DFT results

HSE predicts that CdTe (R3m) has a theoretical minimum direct band gap of 1.531 eV, a G_Hill of 14.56 GPa, a modulus of elasticity (Hill average) of 38.89 GPa, a c11 of 60.38 GPa, a c12 of 31.61 GPa and a c13 of 25.69 GPa. As measured, CdTe (F-43m) has a band gap of 1.44 eV (298 K) and a shear modulus of 14.2 GPa. As measured, CdTe (zincblende, F-43m) has a Young's modulus of 37 GPa.
HSE gives GaIn3PAs3 (P3m1) (ε_biax = +0.75% in the (0001) plane) a theoretical minimum direct band gap of 0.535 eV.
revPBE0 predicts that TaAlO4 (P1) (in the GaTaO4 lattice) has a theoretical minimum direct band gap of 5.417 eV.
GW (G₀W₀@HSE06) gives TaAgLi2Se2S2 (Fmm2) a theoretical minimum direct band gap of 3.464 eV.
r²SCAN predicts that LuCaLiF6 (P3) (-0.8% [1-100] uniaxial strain) has a theoretical minimum direct band gap of 8.726 eV.
HSE12s gives Mg2Ba2Sb3 (C2/m) (+1% [001] uniaxial strain) a theoretical minimum direct band gap of 0.710 eV.
HSEsol gives a sheet of ZnCl2 (+1.5% biaxial strain in its plane) a theoretical minimum direct band gap of 6.136 eV.
HSE predicts that Cd2Pb3S5 (I4/mmm) has a theoretical minimum direct band gap of 1.212 eV.